DFT results

Compound & Symmetry & Functional & Remark & Result \\
\hline
VPd2 intermetallic & Immm & DFT-r2SCAN & - & largest atomic moment 1.56 μB; magnetisation 0.00 T; size of the spin polarisation at Fermi level 0.00 %; lead of parallel spins over the best other order -119 meV per magnetic atom \\
Gd2BiO2 (gadolinium bismuth oxide) & I4/mmm & DFT-r2SCAN & - & largest atomic moment 6.85 μB; magnetisation 0.00 T; size of the spin polarisation at Fermi level 0.00 %; lead of parallel spins over the best other order -8 meV per magnetic atom \\
Mn2Fe3Ni3 intermetallic & R-3m & DFT-r2SCAN & - & largest atomic moment 3.67 μB; magnetisation 2.29 T; size of the spin polarisation at Fermi level 61 %; lead of parallel spins over the best other order 44 meV per magnetic atom \\
ZnMn3O7 (zinc manganese oxide) & P6_3 & DFT-r2SCAN & the magnetic order is undecided & largest atomic moment 2.51 μB; magnetisation 0.92 T; lead of parallel spins over the best other order 0.0 meV per magnetic atom \\